- intermetallic IrCu$_2$Al in R3m: DFT (PBEsol) volume 12.7 Å3/atom
- ordered CdSe$_{0.5}$Te$_{0.5}$ in P3m1: MS2 volume 31.3 Å3/atom
- Nb2SiC in P4/mmm, -1% biaxial strain in the (001) plane: DFT (PBE) volume 13.9 Å3/atom
- Bi$_4$O$_4$TeSe in Cmmm, -1% strain applied along the [010] axis: DFT (r2SCAN) volume 19.4 Å3/atom